Calculated properties

| formula | theory | remark | result |
|---|---|---|---|
| non-crystalline Te-Sb-Si-Ge (22 at.% Sb, 19 at.% Si and 12 at.% Ge, balance Te) | r2SCAN+rVV10 | a learned potential made the glass | density 5.138 g/cc; tensile modulus 26.9 GPa; average coordination number 2.89; mean bond length ⟨d⟩ 2.666 Å; formation energy relative to the pure elements 0.0514 eV atom⁻¹ |
| non-crystalline Al13.2Si10.6Zr7.2Y6.8O56.1N6.2 | r2SCAN+rVV10 | a learned potential made the glass | density 3.879 g/cc; tensile modulus 110 GPa; cation coordination number (mean) 5.04; mean bond length ⟨d⟩ 1.973 Å; formation energy relative to the pure elements -3.13 eV atom⁻¹ |
| non-crystalline silicon boron oxide (Si0.64B0.36O1.82) | r2SCAN+rVV10 | a learned potential made the glass | density 2.083 g/cc; tensile modulus 44.2 GPa; cation coordination number (mean) 3.63; mean bond length ⟨d⟩ 1.545 Å; formation energy relative to the pure elements -2.82 eV atom⁻¹ |
| non-crystalline Si26.8Al6.8B2.1O59.2N5.1 | r2SCAN+rVV10 | a learned potential made the glass | density 2.375 g/cc; tensile modulus 78.4 GPa; cation coordination number (mean) 3.95; mean bond length ⟨d⟩ 1.646 Å; formation energy relative to the pure elements -2.78 eV atom⁻¹ |